First-principles data

Formula & Symmetry & Functional & Formation enthalpy [eV atom⁻¹] & observed \\
\hline
LiNO3 & P4332 & r2SCAN & -1.0 & LiNO3 (R-3c): formation enthalpy -115.47 kcal/mol (298 K) \\